We ran Boltzmann equation in PET-MAD, on a structure that the potential relaxed and DFT didn't on LiLuMg$_4$S$_6$ (space group Fddd, #70) (temperature: 300) and found that its mean LTC at 300 K (phonon Boltzmann equation, machine-learned force field) is 3.83 W/(m·K), its MLIP-BTE lattice thermal conductivity κ$_L$ in the best-conducting direction at 300 K is 4.03 W/(m·K), its phonon thermal conductivity κ$_{ph}$ in the direction where it is lowest, from the Boltzmann equation with an ML potential at 300 K is 3.42 W/(m·K), its ratio of largest to smallest principal lattice thermal conductivity at 300 K from the phonon Boltzmann equation with a machine-learnt potential is 1.18, its directionally averaged lattice thermal conductivity κ$_L$ of the isotopically pure crystal at 300 K from the phonon BTE with an ML potential is 3.85 W/(m·K) and its mean ratio of phonon linewidth to phonon frequency at 300 K from the Boltzmann equation with MLIP force constants is 2.30 %.